SrFeN2 (P21/c), (010) surface, 15.3 Å film; r²SCAN; surface formation energy 1.05 J m-2
GaCu2Y2 (#65), (110) slab, 3.9 Å thick; optPBE-vdW (remark: doubtful: it includes the strain energy of another functional's geometry); surface formation energy 1.35 J m-2
NiZrSi (#139), (100) slab, 11.1 Å thick; BEEF-vdW (remark: doubtful: it includes the strain energy of another functional's geometry); surface formation energy 2.39 J m-2
Mo8Ti (#12), (100) slab, 18.0 Å thick; r²SCAN; surface formation energy 3.25 J m-2